Calculated properties

Crystal	System	Method	Remark	Result
gaseous SnFBr	name: bromofluorotin	G0W0@ωB97X-D3(BJ)//ωB97X-D3(BJ)	not checked against measurements	ionisation energy of occupied level 8, counted from the highest, degenerate levels grouped 34.9 eV
gaseous InH2(OEt)	name: ethoxodihydridoindium	G0W0@ωB97X-D3(BJ)//ωB97X-D3(BJ)	not checked against measurements	ionisation energy of occupied level 8, counted from the highest, degenerate levels grouped 16.1 eV; ionisation energy of occupied level 9, counted from the highest, degenerate levels grouped 19.9 eV; ionisation energy of occupied level 10, counted from the highest, degenerate levels grouped 23.5 eV; ionisation energy of occupied level 11, counted from the highest, degenerate levels grouped 24.8 eV; ionisation energy of occupied level 12, counted from the highest, degenerate levels grouped 24.9 eV; ionisation energy of occupied level 13, counted from the highest, degenerate levels grouped 29.7 eV
gaseous PHF2	name: difluorophosphine	G0W0@ωB97X-D3(BJ)//ωB97X-D3(BJ)	not checked against measurements	ionisation energy of occupied level 8, counted from the highest, degenerate levels grouped 22.1 eV; ionisation energy of occupied level 9, counted from the highest, degenerate levels grouped 37.9 eV; ionisation energy of occupied level 10, counted from the highest, degenerate levels grouped 38.7 eV
gaseous AlCl2(SH)	name: dichloro(sulfanyl)aluminium	G0W0@ωB97X-D3(BJ)//ωB97X-D3(BJ)	not checked against measurements	ionisation energy of occupied level 8, counted from the highest, degenerate levels grouped 22.9 eV; ionisation energy of occupied level 9, counted from the highest, degenerate levels grouped 25.4 eV
gaseous SnF4(NCMe)	name: (acetonitrile)tetrafluorotin	G0W0@ωB97X-D3(BJ)//ωB97X-D3(BJ)	not checked against measurements	ionisation energy of occupied level 8, counted from the highest, degenerate levels grouped 18.5 eV; ionisation energy of occupied level 9, counted from the highest, degenerate levels grouped 19.5 eV; ionisation energy of occupied level 10, counted from the highest, degenerate levels grouped 26.7 eV; ionisation energy of occupied level 11, counted from the highest, degenerate levels grouped 30.9 eV; ionisation energy of occupied level 12, counted from the highest, degenerate levels grouped 35.3 eV; ionisation energy of occupied level 13, counted from the highest, degenerate levels grouped 36.0 eV
gaseous GaCl2(NHtBu)	name: (tert-butylamido)dichlorogallium	G0W0@ωB97X-D3(BJ)//ωB97X-D3(BJ)	not checked against measurements	ionisation energy of occupied level 8, counted from the highest, degenerate levels grouped 13.2 eV; ionisation energy of occupied level 9, counted from the highest, degenerate levels grouped 13.5 eV; ionisation energy of occupied level 10, counted from the highest, degenerate levels grouped 13.6 eV; ionisation energy of occupied level 11, counted from the highest, degenerate levels grouped 14.3 eV; ionisation energy of occupied level 12, counted from the highest, degenerate levels grouped 15.2 eV; ionisation energy of occupied level 13, counted from the highest, degenerate levels grouped 15.6 eV